According to r²SCAN, Ca2K2Si2O7 (space group C2/m) has a density of 2.86 g/cm³, an energy above competing phases of -7 meV/atom and a cohesive energy of 5.67 eV/atom.
According to r²SCAN, ZnSrO2 (space group Pnma) has a density of 5.59 g/cm³, an energy above competing phases of -13 meV/atom and a cohesive energy of 4.56 eV/atom.
According to r²SCAN, Cd6Nd (space group P4/mmm) has a density of 7.87 g/cm³, an energy above competing phases of 59 meV/atom and a states at Fermi level of 0.58 per eV per atom.
At the r²SCAN level, Ga4MgSr (space group P6/mmm) shows a density of 5.09 g/cm³, an energy above competing phases of 58 meV/atom, a cohesive energy of 2.84 eV/atom and a states at Fermi level of 0.47 per eV per atom.